* lanthanum palladium gold antimonide La₂Pd₄AuSb₃ in C222, substitutional Cu impurity at the Pd site (CuPd) (site 2 of 3), substituted fraction x = 1/12: PET-OMAD-S (machine-learned potential) (remark: doubtful: it relaxed to a cell whose proportions differ from the given one's by over 8%) substitution energy 0.69 eV
* SnSi7C2Ge6 in Cm, N substituting for C (4-fold site), 1 in 6: optB86b-vdW (remark: doubtful: it includes the strain energy of another functional's geometry) substitution energy -0.78 eV
* intermetallic Nb₃Mo₃PtAl in R3, substitutional Zn impurity at the Al site (ZnAl), substituted fraction x = 1/4: DFT-PBEsol substitution energy 0.87 eV
* luzonite Cu₃AsS₄, substitutional Mo impurity at the As site (MoAs), substituted fraction x = 1/4: TM (remark: doubtful: it includes the strain energy of another functional's geometry) substitution energy -0.85 eV